First-principles data

Formula	Symmetry	System	Method	Remark	Result
substitutional Si at a site 2.1 Å below the Ru(0001) surface	-	-	rev-vdW-DF2	-	Si height above the topmost atoms of the clean surface -2.07 Å; off-site relaxation distance of silicon 0.02 Å; distance between Si and the closest Ru atom 2.55 Å; partial charge on Si from Bader analysis 0.56 e; max. host atom displacement 0.05 Å
bond scission in adsorbed WO((CH3)3CN) yielding the adsorbates WO and (CH3)3CN on the W(110) facet	-	-	harmonic transition-state theory on r²SCAN+rVV10//rev-vdW-DF2	the same calculation in rev-vdW-DF2 missed its lab check on barriers; an earlier saddle may be higher	log10 of the forward rate constant in s⁻¹ at 200 °C 3.3; log10 of the forward rate constant in s⁻¹ at 300 °C 4.9; log10 of the forward rate constant in s⁻¹ at 400 °C 6.0; common logarithm of the rate constant of the back reaction in s⁻¹ per site, at 300 °C and unit coverages 4.6
Y,F-codoped t-ZrO2 (P42/nmc) with 6.25% Y on the cation sublattice and 3.12% F on the anion sublattice	-	stress-free, one quasi-random Zr30Y2O62F2 cell	PBEsol	not checked against measurements	shortest pseudocubic lattice parameter 5.089 Å; intermediate-length cell edge in the pseudocubic setting 5.092 Å; largest pseudocubic lattice parameter 5.194 Å
amorphous HfO2 with 6.7 OH per nm²	-	reaction O-[C3H9Si]* + Hf(OtBu)4 → O-Hf(OtBu)3* + [C3H9Si]OtBu (Hf(OtBu)4 = tetrakis(tert-butoxo)hafnium) at a full inhibitor layer of (dimethylamino)trimethylsilane (bound by SiMe3(NMe2) + H* → SiC3H9* + C2H7N; 2.5 per nm²), 1.19 nm² cell, gas at 10 Pa	transition-state theory on ωB97M-V//r²SCAN+rVV10	not checked against measurements; crowded by its periodic images; one patch of a glass that a learned potential made; with estimated vibrations	log10(k/s⁻¹) from the adsorbed state at 250 °C -8.5
gas-phase reaction Ru(PhEt)(tBu-dad) → Ru(PhEt) + tBu-dad	-	PhEt: ethylbenzene, tBu-dad: 1,4-di-tert-butyl-1,4-diazabutadiene	a collision-limit estimate on PBE0-D3(BJ)	not checked against measurements; the functionals disagree widely	upper bound on log10(k∞/s⁻¹) at 200 °C -14.5; upper bound on log10(k∞/s⁻¹) at 300 °C -8.2; upper bound on log10(k∞/s⁻¹) at 400 °C -3.7
the aqueous cleavage of the Si-H bond of Si(SiH3)2(OH)-H (a cluster model of silicon) by HF	-	3 further explicit waters, etchant at 1 mol/L, associative path	DLPNO-CCSD(T)/CBS//B3LYP-D4 plus ωB97M-V/SMD solvation	this method missed its lab check; the change with temperature is unreliable	log10 of the pseudo-first-order Eyring rate constant per bond in s⁻¹ at 80 °C and 1 mol/L etchant 0.1
Si3N4 (amorphous, surface NH2: 4.3 nm⁻², surface NH: 4.3 nm⁻²)	-	band of the symmetric N-H stretch of NH2 bonded to Si (3 modes per cell), 1.2 nm² cell	r²SCAN+rVV10	not checked against measurements; one small patch, and a learned potential made the glass	absolute IR intensity A per cell (E-field perpendicular to the surface) 7.4 km/mol
zinc-blende GaAs	No. 216	fluorine on the arsenic site, charge 0	r2SCAN	-	Ga Bader charge averaged over 2 atoms located 2.2 Å from the center of the defect 0.86 e; Ga Bader charge averaged over 2 atoms located 2.5 Å from the center of the defect 0.50 e; As Bader charge averaged over 4 atoms located 3.7 Å from the center of the defect -0.66 e; As Bader charge averaged over 2 atoms located 3.8 Å from the center of the defect -0.64 e; As Bader charge averaged over 2 atoms located 3.9 Å from the center of the defect -0.67 e; Ga Bader charge averaged over 2 atoms located 4.2 Å from the center of the defect 0.67 e
gallium zinc oxide (amorphous, 1 Ga per 2 Zn)	-	Zn atom (bonded to 2 O and 2 H; to 4 O without the defect; 1.64 Å from the defect) at an O vacancy holding two H (charge 0; as two H on metals; the missing O was bonded to 1 Ga and 3 Zn; nearest metals Zn at 1.6 Å, Ga at 1.9 Å, Zn at 1.9 Å, Zn at 3.0 Å and Zn at 3.2 Å)	r2SCAN	not checked against measurements; a learned potential made the glass; with the core hole its sign may differ	initial-state zinc 1s core-electron binding energy minus its mean value in the film without defects 0.54 eV; initial-state Zn 1s core-level binding energy shift relative to the same atom in the defect-free structure 0.31 eV
CHC* → CH* + C* on the Mo/N-terminated β-Mo2N(001) surface	-	-	RPBE//rev-vdW-DF2	the saddle has no imaginary mode on a rigid slab; a much lower path may exist	ETS − EIS, with the adsorbed reactant as initial state 1.68 eV
cubic ReO3	Pm-3m	r2SCAN structure	HSE06 + Boltzmann transport with a constant mean free path	not checked against measurements	orbital MR (B ⊥ I, Bλ = 100 T nm, three-axis average) 0.36 %; orbital MR (B ⊥ I, Bλ = 1000 T nm, three-axis average) 12 %; longitudinal orbital MR ratio [ρ(B) − ρ(0)]/ρ(0) at Bℓ = 100 T nm, three-axis mean 0.098 %; longitudinal orbital MR ratio [ρ(B) − ρ(0)]/ρ(0) at Bℓ = 1000 T nm, three-axis mean 2.1 %
anatase TiO2 co-doped with 1 Ga substituting for Ti and 1 interstitial H per 16 formula units	-	lowest arrangement found, stress-free	LDA	the same calculation in r2SCAN+rVV10 missed its lab check; the rutile cell can't hold a distortion that may lower it; these methods wrongly put other TiO2 phases below rutile	E − E_rutile -11.2 meV per formula unit
substitutional Mn at a site 4.6 Å below the Ta(110) surface	-	-	RPBE on rescaled rev-vdW-DF2 geometries	the same calculation in rev-vdW-DF2 missed its lab check on pure metals; a lower magnetic state may have been missed	ΔE_subst with atomic Mn(g) as source and Ta(s) as sink -3.23 eV
tetragonal (P42/nmc) HfO2 with Ca on 3.12% of the cation sites and compensating vacancies on 1.56% of the O sites	-	clamped to the polar phase's (001) plane at 0% biaxial strain, in its own lowest orientation, one quasi-random Hf31CaO63 cell	r²SCAN+rVV10	-	Bader charge of Ca (average) 1.59 e; Bader charge of Hf (average) 2.73 e; Bader charge of O (average) -1.37 e
H-covered AlN(0001)-2×2 with N adatoms	-	neutral In atom on Al's site, 1.00 nm² cell	r²SCAN+rVV10	-	mean length of the In atom's bonds to the host (in the top atomic layer (a covered site)) 2.12 Å; mean length of the In atom's bonds to the host (in the top atomic layer (a site that bears an adatom)) 2.17 Å; mean length of the In atom's bonds to the host (in the third atomic layer) 2.18 Å; mean length of the In atom's bonds to the host (in the fifth atomic layer) 2.10 Å
aqueous cleavage of the Si-H bond of Si(OSiH3)3-H (a cluster model of silicon's native oxide) by HO2⁻ (keeping its O-O bond)	-	3 further explicit waters, etchant at 1 mol/L, associative path	ωB97M-V/SMD//B3LYP-D4	this method missed its lab check; the change with temperature is unreliable	Gibbs free energy barrier at 80 °C (largest rise from the reactants or any preceding minimum) 61.0 kJ mol⁻¹; log10 of the pseudo-first-order Eyring rate constant per bond in s⁻¹ at 80 °C and 1 mol/L etchant 3.8